| crystal | space group | functional | remark | net magnetic moment [μB per atom] |
|---|---|---|---|---|
| LaCo<sub>2</sub>Ga | Pmma | DFT-PBEsol | the magnetic order is undecided | 0.4 |
| Sc2Se3 | Fddd | DFT-r2SCAN | - | 0.0 |